VASP (PBEsol with hybrid band edges) run on MoS2 doped to 10^17.85 cm⁻³ with phosphorus and grown at 680 °C with the anion chemical potential a fraction 0.65 of the way from the anion-poor to the anion-rich limit finished: log10 of the p-type carrier density in 1/cm³ = 16.37, log₁₀(solubility/cm⁻³) = 17.20, supersaturation Δμ = 0.209 eV